tetragonal intermetallic MoAgNi2 in I4/mmm was studied in rev-vdW-DF2, where its formation energy from the elements equals 0.3 eV per atom.